First-principles data

ordered GaP₀.₅As₀.₅ (No. 156) was studied in DFT-PBEsol (remark: without LO-TO splitting), where its highest optical phonon frequency at Γ equals 350 cm^-1. BeGa2O4 (P21/m) (+3.6% biaxial strain in the (001) plane) was studied in PET-OMat-S+D3(BJ) (machine-learned potential) (remark: without LO-TO splitting), where its highest optical phonon frequency at Γ equals 814 cm^-1. Within PET-MAD-S 1.6 (machine-learned potential), WGeSi (I4mm) (remark: without LO-TO splitting) is found to have a highest optical phonon frequency at Γ of 361 cm^-1. Within MACE-MPA-0 (machine-learned potential), VSi₄C₄Sn (No. 44) (remark: without LO-TO splitting) is found to have a highest optical phonon frequency at Γ of 743 cm^-1.